Calculations on an O atom (bonded to C, and to 2 Hf of the surface) of intact adsorbed CO2 on clean monoclinic HfO2(001) slab (θ = 0.95 nm⁻²) with HSE06 ΔSCF on r2SCAN+rVV10 geometries (remark: its lab check passed, but had no case like this; the surface is metastable, as it has a lower form) yield a core-level O 1s binding energy (from the vacuum level of the adsorbate-free surface, calibrated to one measured line) of 538.49 eV and a core-level O 1s binding-energy shift (relative to the substrate's own line) of 2.45 eV.
Calculations on a surface O atom (bonded to Si, and to Ta of the adsorbate; 0.1 Å above the adsorbate-free surface's top heavy atom) beside the adsorbed product of the step O-Ta(NMe2)4* + H → O-Ta(NMe2)3(NMeCH2)* + H2 (earlier: Ta(NMe2)5 binds at O-H and loses NMe2 as HNMe2) on α-cristobalite SiO2(101) slab with single (Q3) silanols at a coverage of 4.9 nm⁻² (θ = 0.61 nm⁻²) with HSE06 ΔSCF on r2SCAN+rVV10 geometries (remark: its lab check passed, but had no case like this; the product may have lower forms) yield a core-level O 1s binding energy (from the vacuum level of the adsorbate-free surface, calibrated to one measured line) of 535.98 eV and a core-level O 1s binding-energy shift (relative to the substrate's own line) of -1.97 eV.
Calculations on a surface O atom (bonded to 2 Ti, and to Mo of the adsorbate; 0.1 Å above the adsorbate-free surface's top heavy atom) beside reacted MoO2Cl2 (split into ClMoO2 (on O and Ti) and Cl (on Ti)) on bare rutile TiO2(110) (coverage 0.87 per nm²) with r2SCAN ΔSCF on r2SCAN+rVV10 geometries (remark: its lab check passed, but had no case like this; other products may be lower) yield a core-level O 1s binding energy (from the vacuum level of the adsorbate-free surface, calibrated to one measured line) of 536.99 eV, a core-level O 1s binding-energy shift (relative to the substrate's own line) of 0.93 eV, an initial-state part of the O 1s shift (relative to the substrate's own line) of 0.63 eV and a final-state (screening) part of the O 1s shift (relative to the substrate's own line) of 0.30 eV.
Calculations on a surface O atom (bonded to 3 Zr, and to Zn of the adsorbate; 0.6 Å below the adsorbate-free surface's top heavy atom) beside intact adsorbed ZnEt2 on bare monoclinic ZrO2(-111) (coverage 0.75 per nm²) with HSE06 ΔSCF on r2SCAN+rVV10 geometries (remark: its lab check passed, but had no case like this) yield a core-level O 1s binding energy (from the vacuum level of the adsorbate-free surface, calibrated to one measured line) of 534.88 eV and a core-level O 1s binding-energy shift (relative to the substrate's own line) of -0.30 eV.